{"compound": "ordered Hf0.5Zr0.5O2", "space_group": "P21", "system": "interstitial Au, ordered compound, μi set to the pure elements", "method": "r2SCAN with HSE06 band edges", "remark": "a lower state may be missing; not checked against measurements", "formation energy with Fermi level in mid gap [eV]": 6.95, "most stable charge with Fermi level in mid gap [e]": 1}
{"compound": "substitutional Zn on an Hf site near the amorphous HfO2/amorphous InGa3Zn2O8 interface", "system": "distance to interface 1 = 0.1 Å, in a-InGa3Zn2O8, O coordination number 6", "method": "HSE06 hybrid DFT", "remark": "one site in one model; the glass itself may hold the carrier; includes a wider rearrangement of the stack; involves a charge at which the stack's own anions bond to each other; not converged with the cell's size; this method missed its lab check; includes rebonding", "mass-weighted displacement ΔQ between the charge states (+2/+1) [amu^½ Å]": 8.8}
{"compound": "amorphous Ga-Zn mixed oxide with a molar Ga-to-Zn ratio of 1:5", "system": "O atom (neighbours Zn at 1.84 Å (which has 4 O), Zn at 1.98 Å (4 O), Zn at 1.99 Å (4 O), Zn at 2.09 Å (4 O)), quenched structure 5, no defects, broadening of 1 eV, energy axis shifted so the ZnO peak matches experiment", "method": "LAK with a full core hole on r2SCAN geometries", "remark": "not checked against measurements; a learned potential made the glass", "peak cross-section of the O K-edge absorption (1st of 3 peaks) [Mb]": 1.07, "peak cross-section of the O K-edge absorption (2nd of 3 peaks) [Mb]": 0.62, "peak cross-section of the O K-edge absorption (3rd of 3 peaks) [Mb]": 0.43}
{"compound": "single Ru atom on freestanding 1T-SnS2 monolayer with one S vacancy in the top S layer", "method": "rev-vdW-DF2 on r2SCAN+rVV10 geometries", "remark": "the same calculation in r2SCAN+rVV10 missed its lab check; a lower state that displaces an atom of the sheet isn't counted", "binding energy (at its deepest site, against the free atom, positive if bound) [eV]": 6.80, "energy relative to an adatom on the pristine sheet (at its deepest site) [eV]": -1.22}